First-principles data

InGaZnO$_{4}$ in a low-density amorphous state at 4.75 g/cm³, O atom (bonded to 2 Ga and 1 Zn at 1.82 to 2.01 Å) (the lower in coupling of 2 such), no defects, quench #2 by HSE06 on r2SCAN geometries (remark: such values missed their lab check; a learned potential made the glass) -> quadrupole coupling C_Q of ¹⁷O 4.33 MHz